Simulation summary

Task: estimate the SCAN result for a titanium(IV) oxide(001) slab (Pnma) (4.5 Å film).
Answer: electron affinity (EA) 4.16 eV
When TiO2 (rutile, P42/mnm) is measured, the electron affinity is 4 eV (single crystal, vacuum-reduced n-type, derived using Au work function 4.9 eV, Au Schottky barrier height).